With HSE, we obtain for Co$_{7}$IrGe$_{8}$ in R3, rhombohedral (remark: doubtful: it includes the strain energy of another functional's geometry) an energy of mixing from CoGe and IrGe in the P213 structure of -0.116 meV/atom.